Simulation summary

- diffusion of the interstitial F along the Σ3 (112)[1-10] symmetric tilt grain boundary in L12 Al3Sc: r2SCAN (remark: not checked against measurements) segregation energy of the defect from the Al3Sc lattice interior (negative = trapped at the boundary) -1.12 eV